Simulation summary

formula & symmetry & system & theory & remark & heat of formation [eV/atom] \\
\hline
Zn2Ca3Sr3 & Pmma, no. 51 & 2/2 superlattice & LDA & doubtful: it includes the strain energy of another functional's geometry & 0.05 \\
RhZr3Hf2 & R-3m, no. 166 & - & PBEsol & - & -0.21 \\